First-principles data

## largely disordered HfNi on amorphous HfO2 with 4.5 O/nm² between them
r2SCAN results
remark: a learned potential made the glass; this method failed its lab check
effective workfunction Φ_eff: 3.600 eV

## aluminum antimonide (110) contacted by niobium-tin
r2SCAN results
energy per unit interface area: 0.88 J m-2

## palladium tetrafluoride (010) on a Si3Ge(210) [diamond structure (310)] substrate
r2SCAN+rVV10 with HSE06 band edges results
valence band offset E_v(PdF4) − E_v(Si3Ge): -2.20 eV
conduction band offset E_c(PdF4) − E_c(Si3Ge): -0.07 eV

## largely disordered La3Mo/a-HfSiO4 interface, with 2 O/nm² at the interface
r2SCAN with HSE06 band edges results
remark: a learned potential made the glass; doubtful
Schottky barrier height for holes: 5.131 eV

## nickel(111) coating on potassium bromide (001)
r2SCAN+rVV10 with HSE06 band edges results
Schottky barrier height for electrons: 2.13 eV

## InGaP2(110) contacted by niobium monoboride
r2SCAN with HSE06 band edges results
remark: this method failed its lab check
Schottky barrier height for electrons: 0.84 eV
Schottky barrier height for holes: 0.89 eV

## monolayer WSSe (S side down) contacted by copper(100)
r2SCAN+rVV10 results
ideal work of separation (unrelaxed): 0.948 J m-2
interlayer spacing at the contact: 2.304 Å
contact work function: 4.672 eV
sheet-induced vacuum level shift: -0.797 eV

## thorium oxytelluride (001) on a tetragonal hafnium oxide (001) substrate
r2SCAN+rVV10 with HSE06 band edges results
valence band offset E_v(ThOTe) − E_v(HfO2): 3.78 eV
conduction band offset E_c(ThOTe) − E_c(HfO2): -1.99 eV

## H-terminated diamond(100) contacted by indium triphosphide
r2SCAN with HSE06 band edges results
remark: this method failed its lab check
Schottky barrier height for electrons: 4.93 eV
Schottky barrier height for holes: 0.36 eV

## scandium monoselenide (100) contact on Ba2OTe(001)
r2SCAN+rVV10 with HSE06 band edges results
remark: this method failed a lab check: a barrier's change between two metals on one substrate
Schottky barrier height for electrons: 0.70 eV
Schottky barrier height for holes: 1.72 eV

## rhodium monotelluride (10-10) on top of tantalum carbide (100)
r2SCAN+rVV10 results
work of separation: 0.95 J m-2
minimum interfacial distance: 2.88 Å
contact potential difference: 1.14 eV

## β-Al1.5In0.5O3/β-Al1.5In0.25Ga0.25O3 interface on β-Ga2O3(010)
a dielectric-dependent hybrid+SOC results
conduction band offset E_c(β-Al1.5In0.25Ga0.25O3) − E_c(β-Al1.5In0.5O3): 0.154 eV
calculated band gap E_g of β-Al1.5In0.5O3: 6.079 eV
calculated band gap E_g of β-Al1.5In0.25Ga0.25O3: 6.176 eV